Computed values

r2SCAN meta-GGA run on Hf2Nb3C2 [I4/mmm] finished: formation energy per atom = -0.57 eV atom⁻¹
r²SCAN+rVV10 run on AlBe₂AgTe₄ [I4̄, No. 82] finished: formation energy per atom = -0.40 eV atom⁻¹
r2SCAN meta-GGA run on W₄Hf₉Se [P6₃/mmc, No. 194] finished: formation energy per atom = -0.27 eV atom⁻¹
r2SCAN meta-GGA run on iron monosilicide [P6/mmm, No. 191] finished: formation energy per atom = -0.15 eV atom⁻¹; vs experiment: FeSi (P213): formation enthalpy = -19.2 kcal/mol, or -0.416 eV/atom (298 K, listed as formation energy)
r²SCAN+rVV10 run on Tl3LuInAlCl18 [P21212] finished: formation energy per atom = -1.43 eV atom⁻¹
HSE06 hybrid DFT run on AuDyS₂ [R3̄m, No. 166] finished: formation energy per atom = -1.48 eV atom⁻¹
r²SCAN+rVV10 run on PtRbCsGe₂ [P1̄, No. 2] finished: formation energy per atom = -0.29 eV atom⁻¹
r2SCAN meta-GGA run on Ru₃Sr₂O₁₂ [C2/c, No. 15] finished: formation energy per atom = -1.46 eV atom⁻¹
r2SCAN meta-GGA run on RuNi [Pmmn, No. 59] finished: formation energy per atom = 0.11 eV atom⁻¹
r2SCAN meta-GGA run on Mo₂W₂Ta [I4/mmm, No. 139] finished: formation energy per atom = -0.12 eV atom⁻¹
r2SCAN meta-GGA run on LiP3H2 [P21/c] finished: formation energy per atom = -0.21 eV atom⁻¹
r²SCAN+rVV10 run on In4As3Se [I-42m] finished: formation energy per atom = -0.33 eV atom⁻¹
r2SCAN meta-GGA run on ZnK₂SiSe₄ [I4̄2m, No. 121] finished: formation energy per atom = -1.05 eV atom⁻¹
r2SCAN meta-GGA run on CaTiTeO6 [P21] finished: formation energy per atom = -2.38 eV atom⁻¹
r²SCAN+rVV10 run on Tl3BiI6 [P21/c] finished: formation energy per atom = -0.65 eV atom⁻¹
r2SCAN meta-GGA run on AlMn₂B [P6₃/mmc, No. 194] finished: formation energy per atom = -0.19 eV atom⁻¹